First-principles data

NaLiLu2(NO3)8 (space group P1), start: r²SCAN
functional: derived from DFT (r2SCAN)
band gap of the r2SCAN starting point for G0W0: 3.88 eV

Ag2RuCO2F6(1-12) surface (space group P-1)
functional: r2SCAN
γ_surf: 0.12 J/m2

wolframite-type ScNbO4 (space group P2/c)
functional: r2SCAN
net magnetization: 0.00 μB per atom

BaSrRuNbO6 (space group F-43m)
functional: r2SCAN
formation enthalpy: -2.68 eV atom⁻¹

CoHfO3 (space group P6_3mc)
functional: r2SCAN+U
remark: the magnetic order is undecided
net magnetization: 0.00 μB per atom

Zr7B8N3 (space group P-3m1)
functional: r2SCAN
shear modulus: 207.4 GPa
Young modulus: 487 GPa

CoPd2F6 (space group P4_2/mnm)
functional: r2SCAN+U
formation enthalpy: -1.73 eV atom⁻¹

Cu2IrO5 (space group P-1)
functional: r2SCAN
largest site-resolved magnetic moment: 0.58 Bohr magnetons
μ_0M: 0.00 T
Fermi-level spin polarization magnitude: 0.00 %

In2B (space group P21/m)
functional: PBEsol
formation enthalpy: 0.06 eV atom⁻¹

CsMgFeH7 (space group C2)
functional: HSE06
calculated minimum vertical gap between the valence and conduction bands: 3.65 eV

CuHfMoS4 (space group Imma)
functional: r2SCAN
shear modulus: 37 GPa
Young modulus: 98 GPa

In2S3 (space group P-31m)
functional: r2SCAN+rVV10
net magnetization: 0.00 μB per atom